- one adsorbed Ta atom on an Pt(100) substrate: r2SCAN+rVV10 (remark: this method missed its lab check on metal adatoms; the adatom is metastable, as it's lower once it enters or rearranges the surface) E_ad, free-atom reference (negative for exothermic adsorption) -9.808 eV